## wurtzite AlN [P63mc], Mg on Al's site next to Mg on Al's site, charge 0, spin 1, about Cs symmetry, nucleus: Al with 4 N at 1.87 to 1.91 Å, 2.93 Å from the atom with the most spin
PBEsol on HSE06 geometries results
remark: the isotropic part lacks core polarization
²⁷Al isotropic hyperfine coupling constant: -4.94 MHz
²⁷Al dipolar hyperfine coupling b (A∥ = a_iso + 2b): 0.50 MHz

## corundum (aluminum(III) oxide), point defect Mn_Al, charge -1, spin 5/2, about C3 symmetry, nucleus: Al with 6 O at 1.80 to 2.00 Å, 3.16 Å from the atom with the most spin, mean of 3 alike
DD-PBE0 on HSE06 geometries results
remark: the isotropic part lacks core polarization
²⁷Al isotropic hyperfine coupling constant: 0.89 MHz
²⁷Al dipolar hyperfine coupling b (A∥ = a_iso + 2b): 0.63 MHz